First-principles data

Compound, Theory, Remark, Result
R-3m CdCN2(01-12) on P21/c La2Si2O7(001), r2SCAN+rVV10, -, ideal work of separation 0.771 J/m^2; minimum atom–atom distance between film and substrate 2.20 angstrom; interfacial dipole -0.436 eV
In0.875Ga0.125As/In0.5Al0.5As0.5Sb0.5 on In0.625Al0.375As(001), HSE06+SOC, -, CBM of In0.5Al0.5As0.5Sb0.5 relative to In0.875Ga0.125As 0.922 eV; VBM of In0.875Ga0.125As relative to In0.5Al0.5As0.5Sb0.5 -0.214 eV; calculated Eg(In0.875Ga0.125As) 0.362 eV; calculated Eg(In0.5Al0.5As0.5Sb0.5) 1.07 eV
film of orthorhombic NbB(010) on CrB-type NiB(010), r2SCAN+rVV10, -, ideal work of separation 4.42 J/m^2; minimum atom–atom distance between film and substrate 2.07 angstrom; Φ(NbB) − Φ(NiB) -1.24 eV
W(110) on W-ended WC(0001) (tungsten carbide structure), r2SCAN+rVV10, -, ideal work of separation 6.63 J/m^2; work of adhesion Wad (at most 2γ_metal) 6.63 J/m^2; equilibrium contact angle 46.0 degrees; metal–substrate distance 2.34 angstrom
Fm-3m Cu(110) on R-3 Ba2BiSbO6(10-14), r2SCAN+rVV10 with HSE06 band edges, this method failed a lab check: a barrier's change between two metals on one substrate, n-type barrier height 1.06 eV; p-type barrier height 1.65 eV
film of cubic Si(110) on orthorhombic Na2PtO2(001), r2SCAN+rVV10, -, ideal work of separation 0.565 J/m^2; minimum atom–atom distance between film and substrate 3.02 angstrom; interfacial dipole 2.17 eV
"Fm-3m PbSe(100) on F-43m ZnTe(100), fit 2", r2SCAN+rVV10, -, ideal work of separation 0.607 J/m^2; minimum atom–atom distance between film and substrate 2.49 angstrom; interfacial dipole -0.684 eV
P63/m Si3N4(10-10) on R3c BiFeO3(11-20), r2SCAN+rVV10, -, ideal work of separation 3.30 J/m^2; minimum atom–atom distance between film and substrate 1.64 angstrom; interfacial dipole 0.255 eV